First-principles data

When Al2O3/GaN(0001) interface with a nearby oxygen vacancy (depth 2.7 Å in a-Al2O3 from interface 1 with the Ga face (0001) of GaN, site with 3 Al neighbours) is calculated with DFT-r2SCAN (remark: one site in one model; one charge is only metastable; includes a wider rearrangement of the stack; a nearby site is lower; a lower state of another sort isn't counted; not converged with the cell's size; a lower structure may be missing; the same calculation in HSE06 missed its lab check), the ε(+2/0) − E_VBM, GaN is 2.86 eV.
When near-interface V_O, SiO2 on the polar faces of GaN (depth 2.7 Å in a-SiO2 from interface 2 with the N face (000-1) of GaN, site with 2 Si neighbours) is calculated with DFT-HSE06 (remark: one site in one model; one charge is only metastable; not converged with the cell's size; this method missed its lab check), the ε(+2/+1) − E_VBM, GaN is 3.97 eV, the (+2/+1) charge transition level below the CBM of GaN is -0.76 eV, the ε(+2/+1) − E_VBM, a-SiO2 is 5.01 eV, the EC − Et (+2/+1, a-SiO2) is 2.47 eV, the ε(+2/0) − E_VBM, GaN is 3.23 eV and the (+2/0) charge transition level below the CBM of GaN is -0.02 eV.
We ran DFT-r2SCAN on interstitial H near the interface of pseudomorphic Al0.25Ga0.75N on GaN(0001) (2.5 Å into the GaN from interface 2, the N face, (000-1), of GaN against Al0.25Ga0.75N, bonded to 1 N at charge +1, bonded to 3 Ga at charge -1) (remark: one site in one model; a metastable level in HSE06; the same calculation in HSE06 missed its lab check) and found that its ε(0/-1) − E_VBM, GaN is 1.48 eV.
When an N dangling bond (backed by two Si) near the interface of Si3N4 on the polar faces of GaN (amorphous Si3N4 on GaN(000-1) (N face), interface no. 2, 3.4 Å from the interface into the Si3N4) is calculated with TASK (remark: one site in one model; the same calculation in HSE06 missed its lab check), the ε(0/-1) − E_VBM, GaN is 1.36 eV.